Relaxed structures from a DFT study of these cases:
- an O vacancy with added H near the interface of amorphous Al2O3 on amorphous InGa3Zn2O8
- an O vacancy near the interface of amorphous Al2O3 on amorphous InGa3Zn2O8

They can include metastable forms and reference structures, such as a clean host or a free molecule. Learned potentials proposed many of the starting structures, and made any amorphous part.

A periodic cell (Al52Ga30In10O158Zn20), relaxed in r2SCAN:
270
Lattice="11 0 0 0 11 0 0 0 25.3497" pbc="T T T"
Ga 8.309 3.918 0.213
O 7.862 9.398 0.204
O 0.27 9.904 0.286
In 2.479 3.877 0.41
O 5.491 7.153 0.401
Zn 7.552 0.351 0.712
Zn 3.577 0.673 0.689
Ga 5.508 5.245 0.933
Ga 9.57 9.096 0.931
Ga 3.411 7.324 0.974
O 3.649 5.452 1.116
O 8.882 5.5 1.085
O 5.822 3.24 1.191
O 1.504 7.721 1.166
In 10.951 6.188 1.265
O 8.95 2.859 1.608
O 2.995 2.298 1.678
Zn 10.893 2.866 1.709
O 3.268 10.088 1.717
O 0.33 0.989 1.772
Zn 1.415 9.7 1.914
O 8.973 10.564 2.131
O 6.265 0.375 2.182
O 0.738 4.463 2.342
O 9.842 7.795 2.323
Ga 6.037 2.123 2.613
O 5.969 5.58 2.749
Zn 8.245 6.397 2.74
O 3.935 7.798 2.735
O 7.2 8.031 2.945
Ga 10.269 0.376 3.19
Zn 8.698 3.667 3.308
Ga 5.603 7.338 3.402
Ga 3.828 9.861 3.442
Ga 2.824 2.019 3.466
In 7.281 10.025 3.468
O 0.366 9.829 3.615
O 0.913 6.714 3.848
O 7.271 2.451 3.944
O 4.646 2.556 3.855
Zn 4.772 4.601 3.889
Ga 10.677 8.07 3.972
O 2.85 0.341 4.124
Ga 1.254 4.801 4.094
O 9.994 1.882 4.289
O 8.664 5.262 4.291
Zn 2.757 7.136 4.28
O 5.41 9.698 4.358
O 1.762 2.951 4.59
O 3.097 5.233 4.643
O 8.674 10.684 4.914
O 2.946 8.903 5.003
Ga 8.291 1.519 5.225
O 5.175 7.213 5.202
Zn 1.604 10.353 5.17
Ga 5.482 2.454 5.569
O 5.894 4.27 5.592
O 9.969 7.982 5.626
O 0.503 4.692 5.835
Zn 10.673 2.901 5.938
Ga 4.59 8.84 5.991
O 6.627 1.117 6.103
In 7.791 4.999 6.232
Zn 4.769 5.826 6.418
O 8.723 2.861 6.51
In 2.403 3.825 6.575
Zn 10.74 6.341 6.611
O 4.053 2.443 6.748
In 9.14 9.585 6.718
O 0.552 10.262 6.721
O 4.509 10.444 6.976
O 7.092 9.174 7.197
O 1.349 7.058 7.45
Ga 6.28 10.801 7.426
O 0.94 2.432 7.485
O 9.19 5.72 7.501
O 3.609 5.079 7.746
O 6.289 6.001 7.653
O 4.189 8.048 7.791
Ga 0.868 8.731 7.841
Zn 1.417 0.526 7.936
O 8.899 0.255 8.11
Ga 4.44 1.939 8.47
In 8.042 2.201 8.513
O 10.111 8.8 8.477
O 6.124 1.183 8.713
Zn 2.879 6.682 8.716
Ga 3.837 9.798 8.678
In 6.167 7.825 8.769
O 3.175 0.739 8.936
Ga 5.461 4.832 8.98
O 2.013 9.57 8.965
O 7.135 3.998 9.087
Ga 0.394 2.734 9.293
Zn 8.805 5.098 9.273
O 9.653 3.204 9.53
O 5.504 9.736 9.562
O 4.496 3.309 9.686
O 0.306 0.856 9.752
O 1.623 4.017 9.794
Ga 9.62 10.961 9.836
Ga 9.466 7.925 9.943
O 4.853 6.304 9.977
O 7.742 7.354 10.005
O 10.011 6.246 10.413
Zn 2.136 0.152 10.571
Zn 6.221 0.252 10.621
O 8.198 1.004 10.584
O 2.072 6.963 10.575
Ga 3.061 3.384 10.844
O 9.786 9.483 11.008
In 0.745 5.455 11.171
O 3.123 9.763 11.414
O 2.324 1.862 11.522
In 9.13 2.582 11.692
Zn 7.866 6.298 11.742
Ga 4.469 6.354 11.798
Ga 2.229 8.273 11.898
O 10.913 3.64 11.955
O 3.553 4.684 12.058
O 5.248 0.865 12.17
O 8.156 4.438 12.153
O 6.108 6.879 12.442
O 10.325 1.141 12.877
Ga 1.158 1.484 12.93
Ga 9.885 9.087 12.855
O 3.492 7.409 12.991
O 8.52 7.827 12.989
O 0.646 8.311 12.968
Zn 3.948 10.511 13.053
O 0.731 5.646 13.316
Ga 6.134 1.825 13.424
O 2.002 0.032 13.598
O 8 2.103 13.643
Ga 6.764 8.205 13.578
O 5.952 3.642 13.689
Al 0.062 4.077 13.668
Al 7.788 4.059 13.841
Zn 4.087 4.165 13.803
O 6.455 9.985 13.829
O 1.294 2.896 14.074
Al 0.794 7.079 14.282
O 9.709 10.017 14.435
Ga 9.438 0.94 14.604
O 9.556 4.058 14.595
O 7.499 5.573 14.814
O 3.535 9.387 14.786
Al 3.816 7.612 14.908
O 4.223 5.748 15.069
O 5.827 7.596 15.146
O 5.489 1.339 15.153
O 2.145 6.883 15.345
O 10.385 7.259 15.294
Al 2.187 10.454 15.274
Al 6.41 10.806 15.377
O 3.311 3.469 15.535
Al 5.893 5.779 15.663
Al 8.839 6.447 15.686
Al 1.492 2.57 15.84
O 8.039 0.343 15.912
O 10.562 1.919 15.904
Al 2.6 5.192 15.917
Al 10.013 8.969 15.908
O 2.332 1.039 16.04
O 0.741 9.61 16.026
O 8.342 8.168 16.1
Al 4.797 2.687 16.186
O 0.906 4.324 16.162
Al 9.854 3.561 16.391
O 5.846 4.107 16.501
O 5.773 9.761 16.613
Al 6.681 8.195 16.744
O 8.151 2.846 16.933
O 9.042 5.175 16.936
O 4.103 7.705 17.114
O 6.729 6.347 17.224
Al 7.381 4.392 17.359
O 2.904 10.208 17.423
Al 8.019 1.184 17.483
Al 4.372 9.357 17.599
O 4.388 1.925 17.69
O 2.738 5.314 17.676
O 1.625 2.551 17.829
Al 1.197 9.587 17.757
Al 2.741 1.04 17.895
O 10.295 9.085 18.118
O 10.376 3.466 18.216
Al 1.244 4.357 18.203
Al 2.978 6.958 18.243
O 1.53 7.962 18.336
O 6.63 0.584 18.396
O 9.464 0.81 18.442
Al 0.01 1.808 18.518
O 6.952 8.51 18.5
O 0.983 0.192 18.565
O 0.201 5.749 18.563
Al 7.344 6.811 18.942
Al 9.566 5.04 18.957
Al 10.835 7.43 18.981
O 7.619 4.699 19.09
O 9.078 6.84 19.131
Al 5.213 1.473 19.225
O 4.716 9.474 19.349
Al 9.587 10.265 19.318
Al 6.487 9.954 19.544
O 3.448 0.875 19.672
O 3.62 6.781 19.891
O 1.909 4.27 20.06
O 6.121 6.356 20.138
O 6.059 2.821 20.157
O 8.121 10.185 20.241
O 0.522 1.881 20.252
Al 1.089 0.155 20.449
Al 6.288 4.597 20.489
O 2.153 9.722 20.546
O 5.748 0.377 20.672
O 9.896 4.695 20.69
O 0.265 7.462 20.711
Al 3.852 10.38 20.703
Al 3.013 5.43 20.83
O 10.556 10.299 20.761
Al 5.065 7.532 20.973
Al 1.354 3.038 21.213
O 6.341 8.793 21.268
O 4.453 4.528 21.382
Al 6.683 1.725 21.488
Al 1.798 8.165 21.514
Al 0.158 5.805 21.563
O 3.698 8.444 21.847
O 8.349 2.348 21.944
Al 7.734 9.648 21.875
O 7.279 4.834 22.023
O 1.942 6.28 21.957
Al 8.959 4.185 22.122
O 2.724 2.437 22.235
O 1.083 0.389 22.264
O 0.52 3.995 22.415
O 3.97 10.973 22.513
Al 4.201 3.305 22.622
Al 10.715 10.189 22.574
O 9.177 9.067 22.718
O 7.215 0.16 22.831
O 5.683 2.355 22.846
O 9.88 6.004 22.81
O 5.207 6.704 22.798
Al 2.528 0.832 23.048
O 0.889 8.83 23.036
Al 6.625 5.82 23.338
Al 8.585 1.476 23.488
Al 9.334 7.474 23.536
Al 4.273 8.068 23.465
Al 5.461 10.943 23.5
O 10.033 0.509 23.894
O 9.304 3.684 23.927
O 7.626 7.158 23.955
O 5.519 9.233 24.041
Al 0.066 3.986 24.08
O 4.092 3.508 24.383
O 2.955 8.017 24.603
O 2.135 0.573 24.711
O 6.607 4.644 24.735
Al 5.738 2.625 24.765
Al 1.105 8.396 24.778
O 7.562 1.964 24.871
O 5.168 0.896 24.951
O 0.937 5.186 25.013
O 10.318 7.717 24.992
Al 6.661 8.253 25.006
O 0.559 2.619 25.101
Al 0.429 0.763 25.251
